First-principles data

Q: What does r2SCAN+rVV10 give for the (113) surface of Tl2Cd13Te16 in P-4m2 (remark: perhaps lowered by a distortion)?
A: The surface energy σ is 0.47 J/m^2.

Task: estimate the r2SCAN meta-GGA result for a LiNi₅Sn₃(0001) slab in P6₃/mcm (ISPIN = 1).
Answer: surface energy σ 1.06 J/m^2

Q: What does r2SCAN meta-GGA give for a Sr₁₆Bi₇PdPtSc₇O₄₈(100) slab in P1̄ (remark: may be polar)?
A: The surface energy σ is 1.29 J/m^2.

Q: What does r2SCAN meta-GGA give for the (0001) surface of KSc6Zr2N9 in P63/mmc?
A: The surface energy σ is 0.84 J/m^2.

Task: estimate the r2SCAN meta-GGA result for an AlSiS(0001) slab in R3̄m.
Answer: surface energy σ 0.03 J/m^2

Q: What does r2SCAN meta-GGA give for a Ca₃Pt₂(210) slab in P4/mbm?
A: The surface energy σ is 0.84 J/m^2.

Q: What does r2SCAN meta-GGA give for the (110) surface of ZnAlMoO4 in P-4m2?
A: The surface energy σ is 1.67 J/m^2.

Q: What does r2SCAN meta-GGA give for a Na₂Mo₃Se₄(001) slab in P1̄?
A: The surface energy σ is 0.43 J/m^2.

Task: estimate the r2SCAN meta-GGA result for a Cs₂RbYH₆(110) slab in Fm3̄m.
Answer: surface energy σ 0.24 J/m^2

Task: estimate the r2SCAN+rVV10 result for a Ba₂InSb₂F(100) slab in P4₂/mcm.
Answer: surface energy σ 0.55 J/m^2

Q: What does r2SCAN meta-GGA give for a PbHf₇O₁₆(010) slab in P1?
A: The surface energy σ is 1.29 J/m^2.

Q: What does r2SCAN meta-GGA give for an InGaTeO₆(303̄2) slab in P321?
A: The surface energy σ is 1.41 J/m^2.

Task: estimate the r2SCAN meta-GGA result for the (111) surface of CsOH in Cmc21.
Answer: surface energy σ 0.21 J/m^2

Task: estimate the r2SCAN meta-GGA result for the (010) surface of RhTa7Nb7ReO40 in Cm.
Answer: surface energy σ 1.06 J/m^2

Task: estimate the r2SCAN meta-GGA result for a Mg₁₅AlTe₈Se₈(112̄0) slab in R3m.
Answer: surface energy σ 0.40 J/m^2

Task: estimate the DFT-LDA result for a ZrAu(111) slab in P4/nmm.
Answer: surface energy σ 1.91 J/m^2

Task: estimate the r2SCAN meta-GGA result for the (012) surface of CdZn(NH2)F3 in P21.
Answer: surface energy σ 0.32 J/m^2

Task: estimate the r2SCAN meta-GGA result for a Pa₂SnO₆(001) slab in P1̄.
Answer: surface energy σ 0.09 J/m^2

Task: estimate the r2SCAN+rVV10 result for a BaAl₂Te₄(230) slab in P2/m.
Answer: surface energy σ 0.45 J/m^2

Task: estimate the r2SCAN+rVV10 result for a Cd₆ZnSb₂Te₄(112) slab in C2 (remark: may be polar).
Answer: surface energy σ 0.47 J/m^2

Task: estimate the r2SCAN meta-GGA result for a Ti₂RuPd₂(105) slab in I4/mmm.
Answer: surface energy σ 2.08 J/m^2

Task: estimate the DFT (PBEsol) result for the (0001) surface of NaY2S3 in P-3m1.
Answer: surface energy σ 0.57 J/m^2

Task: estimate the r2SCAN+U+rVV10 result for the (101) surface of CaCu4O5 in Pmmn (remark: may be polar).
Answer: surface energy σ 1.13 J/m^2

Task: estimate the r2SCAN meta-GGA result for an Ag₃As₂O₇(111̄) slab in P2₁/c.
Answer: surface energy σ 0.38 J/m^2

Task: estimate the r2SCAN meta-GGA result for a Sr₂Cu₂ZnO₂Te₂(105) slab in I4/mmm (remark: may be polar).
Answer: surface energy σ 0.66 J/m^2

Q: What does r2SCAN+U give for a Ca₄Fe₁₄O₂₅(011̄2) slab in R32?
A: The surface energy σ is 1.34 J/m^2.

Q: What does r2SCAN meta-GGA give for a LaCu₄Al(201) slab in Cmmm?
A: The surface energy σ is 1.38 J/m^2.

Q: What does r2SCAN meta-GGA give for the (112) surface of HfWSi in Pnma?
A: The surface energy σ is 2.56 J/m^2.

Q: What does r2SCAN meta-GGA give for a BiCu₃Al₄O₁₂(100) slab in Im3̄?
A: The surface energy σ is 2.00 J/m^2.

Q: What does r2SCAN meta-GGA give for the (010) surface of CsPt2Ge2 in Fmmm?
A: The surface energy σ is 0.29 J/m^2.

Task: estimate the r2SCAN meta-GGA result for a Fe₂Co₃NiCuTe(0001) slab in R3̄m.
Answer: surface energy σ 0.06 J/m^2

Task: estimate the r2SCAN+rVV10 result for an AgI(106) slab in P4/nmm (remark: perhaps lowered by a distortion).
Answer: surface energy σ 0.25 J/m^2